With r²SCAN, we obtain for Ca hopping between interstitial positions in theta-aluminium oxide (path: the lowest for long-range travel along one line, charge +2) (remark: a rival form or path lies close; it may have changed its form; not checked against measurements) a hopping barrier for (001) biaxial strain of -2% of 1.168 eV.